Calculated properties

Q: What does r2SCAN give for Ba5Mg4Au4 (I4/m)?
A: The bulk elastic modulus is 32 GPa.

Task: estimate the r2SCAN+rVV10 result for orthorhombic Ca₂Pd₄Al₃ (Cmce, #64).
Answer: bulk elastic modulus 104 GPa